DFT results

compound; symmetry; case; functional; frequency at which the normalised accumulated lattice thermal conductivity for 100 nm crystallites reaches 50% [cm-1]; frequency at which the normalised accumulated lattice thermal conductivity for 100 nm crystallites reaches 90% [cm-1]
TmAgSe2; P212121; at 300 K; DFT-r2SCAN; 28; 92